Task: estimate the HSE result for As on Si's site next to a vacancy of C in 4H-SiC (space group P63mc) (4H polytype, charge +2, spin 1/2, on the hexagonal site of C and the hexagonal site of Si, about C3v symmetry, nucleus: C with 4 Si at 1.88 to 1.89 Å, 4.78 Å from the atom with the most spin, mean of 3 alike).
Answer: isotropic ¹³C hyperfine coupling a 5.99 MHz, axial ¹³C hyperfine coupling b (A∥ = a + 2b) 1.10 MHz, net spin on the atom (in its Voronoi cell) 0.010 electrons, net s spin on the atom (in its PAW sphere) 0.001 electrons and net p spin on the atom (in its PAW sphere) 0.005 electrons